First-principles data

According to DFT (r2SCAN), wurtzite zinc oxide has a refractive indices for light polarised (across c) of 2.086 and a refractive indices for light polarised (along c) of 2.101. When it is measured, the refractive index is 2.008 (in the basal plane, 298 K) and the refractive index is 2.01 (wurtzite, single crystal, at 600 nm, along c). According to DFT (r2SCAN), KHC3O2 (#14) (at T = 300 K) has a frequency below which heat is carried (50%) of 42 cm-1 and a frequency below which heat is carried (90%) of 103 cm-1. According to r2SCAN+SOC, valence-band holes in β-tin monoselenide (remark: The undoped crystal's own electrons and holes change the coefficient by 10 μV/K or more up to 10¹⁸ per cm³ at 600 K and up to 10¹⁹ at 900 K, and the second set's often at heavier doping and lower temperature too. Those values hang on the gap, and on giving electrons and holes the same relaxation time. r2SCAN usually makes a gap too narrow. HSE06 gives these bands a gap of 0.45 eV) has a Seebeck coefficient at 900 K (doping 1e+18 per cm³) of 65 μV/K, a Seebeck coefficient at 900 K (doping 1e+19 per cm³) of 229 μV/K, a Seebeck coefficient at 900 K (doping 1e+20 per cm³) of 211 μV/K and a Seebeck coefficient at 900 K (doping 1e+21 per cm³) of 82 μV/K. According to hybrid DFT (HSE06), valence-band holes in PrAuGe (#186) has a Seebeck coefficient at 300 K (doping 1e+18 per cm³) of -10 μV/K, a Seebeck coefficient at 300 K (doping 1e+19 per cm³) of -10 μV/K, a Seebeck coefficient at 300 K (doping 1e+20 per cm³) of -9 μV/K and a Seebeck coefficient at 300 K (doping 1e+21 per cm³) of 11 μV/K. According to DFT (r2SCAN), Sr3Al2Si2 (#71) has a resistivity at 300 K (a) of 32 μΩ cm, a resistivity at 300 K (b) of 49 μΩ cm and a resistivity at 300 K (c) of 540 μΩ cm. According to DFT-PBEsol, spinel CuCr2Se4 has a plasma energy (carriers by spin, majority) of 1.2 eV, a states at Fermi level (carriers by spin, majority) of 0.23 per eV per atom, an electron phonon coupling lambda (carriers by spin, majority) of 0.48, a transport electron phonon coupling (carriers by spin, majority) of 0.47, a plasma energy (carriers by spin, minority) of 1.0 eV and a states at Fermi level (carriers by spin, minority) of 0.049 per eV per atom. According to HSE06+SOC, electron transport in quartz-type boron arsenate has a highest power factor over relaxation time (300 K) of 3.1 ×10¹⁰ W/(m K² s), a highest power factor over relaxation time (600 K) of 8.5 ×10¹⁰ W/(m K² s) and a highest power factor over relaxation time (900 K) of 14 ×10¹⁰ W/(m K² s). According to DFT (r2SCAN), BiMgO(AsO4) (#2) (at T = 600 K) has a frequency below which heat is carried (50%) of 41 cm-1 and a frequency below which heat is carried (90%) of 209 cm-1.